Simulation summary

Q: What does DFT-r2SCAN give for Cd2NiC10N4O8H14Cl4 [P-1]?
A: The bulk modulus B is 20 GPa.

Q: What does PET-OMAD-S (machine-learned potential) give for cubic CaLaAuCd [#216] (in the CaLaAuZn lattice)?
A: The bulk modulus B is 71 GPa.

Q: What does SevenNet-0 (machine-learned potential) give for tetragonal RuPt₆Ni [#123]?
A: The bulk modulus B is 240 GPa.

Task: estimate the DFT-r2SCAN result for tetragonal Ta₂Mn₄GeSi [#123] (remark: doubtful: it relaxed to a cell whose proportions differ from the given one's by over 8%).
Answer: bulk modulus B 55 GPa

Task: estimate the DFT-PBEsol result for tetragonal Hf₆VCrMn₈ [#139] (in the Ti₆VCrMn₈ lattice).
Answer: bulk modulus B 329 GPa

Task: estimate the MACE-MPA-0 (machine-learned potential) result for monoclinic Sr₂TiIrO₆ [#12].
Answer: bulk modulus B 154 GPa

Q: What does DFT-PBEsol give for hexagonal AmCl₃ [#176]?
A: The bulk modulus B is 38 GPa.

Task: estimate the DFT-PBEsol result for tetragonal Nb₈Tl [#139].
Answer: bulk modulus B 171 GPa

Q: What does DFT-PBEsol give for tetragonal PbCuSeF [#129]?
A: The bulk modulus B is 74 GPa.

Q: What does DFT-PBEsol give for trigonal VNb₃C₂N₂ [#156]?
A: The bulk modulus B is 308 GPa.

Q: What does PET-OMat-S (machine-learned potential) give for triclinic CuBiS [#1]?
A: The bulk modulus B is 29 GPa.

Task: estimate the DFT-PBEsol result for YCoGe2 [Cmcm].
Answer: bulk modulus B 116 GPa

Q: What does DFT-PBEsol give for orthorhombic Cu₃ClI₂ [#44]?
A: The bulk modulus B is 51 GPa.

Task: estimate the PET-OMat-S (machine-learned potential) result for tetragonal Zr₄V₅ [#139].
Answer: bulk modulus B 106 GPa

Q: What does PET-OMAD-S (machine-learned potential) give for tetragonal Cd₃Be₂S₃Te₂ [#119]?
A: The bulk modulus B is 60 GPa.

Task: estimate the SevenNet-0 (machine-learned potential) result for orthorhombic ordered Ir₂Si₀.₅Ge₀.₅ [#31] (in the Co₄SiGe lattice).
Answer: bulk modulus B 571 GPa